Computed values

Calculations on a free-standing (211) film of 5 cation layers cut from antipolar orthorhombic (Pbca) Hf0.5Zr0.5O2 (indexed on a 10.0 × 5.2 × 5.1 Å cell, Hf and Zr in alternate planes, with 8 H2O taken up on each face per 90 Å² cell) with r²SCAN on r²SCAN+rVV10 geometries (remark: the same calculation in r2SCAN+rVV10 missed its lab check) yield a surface energy (mean of both faces, relative to the crystal and free H2O at 0 K) of -0.28 J/m² and an energy change from the bare film (per H2O taken up, negative if favorable) of -1.114 eV.
Calculations on a free-standing (101) film of 6 cation layers cut from polar orthorhombic (Pca21) HfO2 (polar axis c, with 1 × (F⁻ added on the positive face and O replaced by F on the negative face) per 36 Å² cell) with one-shot HSE06 on r²SCAN+rVV10 orbitals and geometries (remark: not checked against measurements) yield a surface energy (mean of both faces, relative to the crystal and free HF and H2O at 0 K) of 1.00 J/m², an energy relative to the bulk monoclinic (P21/c) phase and free HF and H2O at 0 K of 449.6 meV per cation, an energy of the crystal that it was cut from relative to the bulk monoclinic (P21/c) phase of 71.9 meV per cation, an energy change from the bare film (per pair of charges put on the faces, taking up HF and giving off H2O, negative if favorable) of -4.249 eV and a change in ionisation energy from the bare film (from the bulk band edge, mean of both faces) of 0.80 eV.
Calculations on a free-standing (101) slab of tetragonal (P42/nmc) ZrO₂ with 2 cation layers (indexed on a 3.6 × 3.6 × 5.2 Å cell, with 4 H2O taken up on each face per 45 Å² cell) with one-shot HSE06 on r²SCAN+rVV10 orbitals and geometries (remark: the same calculation in r2SCAN+rVV10 missed its lab check) yield a surface energy (mean of both faces, relative to the crystal and free H2O at 0 K) of -0.21 J/m² and an energy change from the bare film (per H2O taken up, negative if favorable) of -0.934 eV.
Calculations on the (331) face of cobalt silicide CoSi₂ (Fm3̄m, cubic) (outer planes as cut: Co/Si/Si/Co at depths of 0.0/0.3/0.9/1.2 Å) with optB88-vdW//rev-vdW-DF2 (remark: not checked against measurements) yield a surface energy (at mid-range chemical potentials) of 2.20 J/m².